Calculated properties

Crystal & Space group & Case & expt. & Theory & Result \\
\hline
YAlSe3 & No. 160 & - & - & rVV10 & lowest zone-center optical phonon frequency (negative if imaginary) -26.00 cm⁻¹ \\
CdLu3N & No. 221 & - & - & GGA-PBEsol & lowest zone-center optical phonon frequency (negative if imaginary) 80.38 cm⁻¹ \\
PbLaLiSeTe2 & Cmcm & - & - & r2SCAN meta-GGA & lowest zone-center optical phonon frequency (negative if imaginary) -34.07 cm⁻¹; ε_∞ (isotropic average) 9.693; direction-averaged n(0) 3.113 \\
In2Ga5AlP8 & P3m1 & - & - & PET-MAD-S 1.6 (machine-learned potential) & lowest zone-center optical phonon frequency (negative if imaginary) 34.53 cm⁻¹; average κ_L at 300 K 31.34 W/mK; lattice thermal conductivity perpendicular to the c axis at 300 K 37.99 W/mK; lattice contribution to the c-axis thermal conductivity at 300 K 18.04 W/mK; average κ_L at 300 K (isotopically pure) 32.24 W/mK \\
LaReSi2 & No. 63 & - & - & SevenNet-0 (machine-learned potential) & lowest zone-center optical phonon frequency (negative if imaginary) 57.53 cm⁻¹ \\
ZnVF6 & No. 149 & constrained to the ZnNbF6 lattice & - & r2SCAN meta-GGA & lowest zone-center optical phonon frequency (negative if imaginary) -967.9 cm⁻¹ \\
CaTi2O4-type magnesium aluminate & - & - & MgAl2O4 (Fd-3m): electronic permittivity 2.95 (square of refractive index, labelled sodium D line); MgAl2O4 (spinel, Fd-3m): refractive index 1.72 (visible light) & r2SCAN meta-GGA & lowest zone-center optical phonon frequency (negative if imaginary) 117.7 cm⁻¹; ε_∞ (isotropic average) 3.088; direction-averaged n(0) 1.757 \\
Pt6CdAg3 & Pm & +2.25% biaxial strain in the (010) plane & - & GGA-PBEsol & lowest zone-center optical phonon frequency (negative if imaginary) 31.27 cm⁻¹ \\